DFT results

ZnEt2 adsorbed on fluorinated α-Al2O3(0001), with 15.3 bridging F per nm², molecularly adsorbed at 0.73 per nm² by RPBE-D3//r2SCAN+rVV10 (remark: not checked against measurements) -> E_slab+ads − E_slab − E_ads,free -0.44 eV
acetylacetone (enol) adsorbed on α-cristobalite SiO2(101) with 2.4 OSiMe3 and 2.4 OH per nm², molecularly adsorbed at 0.61 per nm² by rev-vdW-DF2//r2SCAN+rVV10 (remark: not checked against measurements; distant slab atoms move, so it may depend on the cell's size; one of several forms of this termination; at best metastable, as a reacted form is lower in r2SCAN+rVV10) -> E_slab+ads − E_slab − E_ads,free -0.67 eV
SiMeCl3 adsorbed on bare Ru(0001), molecularly adsorbed at 0.99 per nm² by r2SCAN+rVV10 (remark: this method missed its lab check; at best metastable, as a reacted form is lower in r2SCAN+rVV10) -> E_slab+ads − E_slab − E_ads,free -0.85 eV
H2O on the silicon-terminated (021) surface of C49-phase TiSi2 (lattice parameters a < c < b) by r2SCAN+rVV10//rev-vdW-DF2 (remark: the same calculation in rev-vdW-DF2 missed its lab check) -> chemisorption or physisorption energy (negative if bound) -0.45 eV
SiH3(NMe2) adsorbed on Si(111), with one CH3 on each top Si atom, molecularly adsorbed at 0.87 per nm² by HSE06-D3//r2SCAN+rVV10 (remark: not checked against measurements) -> E_slab+ads − E_slab − E_ads,free -0.38 eV
Nb(CH3O)5 adsorbed on the Si-terminated NbSi2(10-12) surface by r2SCAN+rVV10//rev-vdW-DF2 (remark: the same calculation in rev-vdW-DF2 missed its lab check) -> chemisorption or physisorption energy (negative if bound) -2.87 eV, formation energy referenced to solid Nb and gas-phase CH4, H2O and H2 0.08 eV
AlH2(CH3) adsorbed on Al-terminated RuAl(100) by optB88-vdW//rev-vdW-DF2 (remark: the same calculation in rev-vdW-DF2 missed its lab check) -> chemisorption or physisorption energy (negative if bound) -2.39 eV, E_f [reference phases: Al(s), CH4(g), H2(g)] -0.98 eV
PF3 adsorbed on Rh(111) already carrying 4.0 CO adsorbates per square nanometre, in-plane cell area 1.01 nm² by optB88-vdW//rev-vdW-DF2 (remark: the same calculation in rev-vdW-DF2 missed its lab check on clean surfaces) -> chemisorption or physisorption energy (negative if bound) -1.83 eV, coverage-induced change in adsorption energy from the clean surface (positive if weaker) -0.02 eV
C2H4 adsorbed on Mo(110) by r2SCAN+rVV10//rev-vdW-DF2 (remark: the same calculation in rev-vdW-DF2 missed its lab check) -> chemisorption or physisorption energy (negative if bound) -2.04 eV, formation energy w.r.t. CH4(g) + H2(g) 0.58 eV
HF/a-Ta2O5 with 4.7 surface OH groups per nm², molecularly adsorbed at 0.79 per nm² by rev-vdW-DF2//r2SCAN+rVV10 (remark: not checked against measurements; one small patch, and a learned potential made the glass; the surface is metastable, as it has a lower form) -> E_slab+ads − E_slab − E_ads,free -0.86 eV
HfCl4(ads) on surface-fluorinated monoclinic-phase HfO2(-111) with 18.3 F per 100 Å², molecularly adsorbed at 0.76 per nm² by r2SCAN+rVV10 (remark: not checked against measurements; partly dissociated, with a bond stretched by over 18%; the surface is metastable, as it has a lower form; a bond of the surface opens) -> E_slab+ads − E_slab − E_ads,free -1.04 eV
SiH3(NMe2) adsorbed on TiN(111), with a full layer of NH in the places of the next N, coverage 1.08 per nm², intact by r2SCAN+rVV10 (remark: not checked against measurements; an idealized termination) -> E_slab+ads − E_slab − E_ads,free -0.48 eV
SiCl4 on a NiSi(010) surface terminated by both Ni and Si atoms (indexed with b < a < c) by optB88-vdW//rev-vdW-DF2 (remark: the same calculation in rev-vdW-DF2 missed its lab check) -> chemisorption or physisorption energy (negative if bound) -0.50 eV, ΔEf (vs. HCl(g), SiH4(g), H2(g)) -3.76 eV
MoF6 adsorbate on a bare m-WO3(001) slab, molecularly adsorbed at 0.92 per nm² by rev-vdW-DF2//r2SCAN+rVV10 (remark: not checked against measurements) -> E_slab+ads − E_slab − E_ads,free -0.46 eV
AlMe2Cl adsorbed on a free monolayer of WS2, coverage 0.72 per nm², intact by HSE06-D3//r2SCAN+rVV10 (remark: not checked against measurements; counts from the monomer, though the vapour can be largely dimers) -> E_slab+ads − E_slab − E_ads,free -0.86 eV
CO2 adsorbed on hydroxylated rutile SnO2(110), with 4.7 terminal OH and 4.7 bridging OH per nm², coverage 0.78 per nm², intact by HSE06-D3//r2SCAN+rVV10 (remark: not checked against measurements; depends on the slab's thickness) -> E_slab+ads − E_slab − E_ads,free -0.30 eV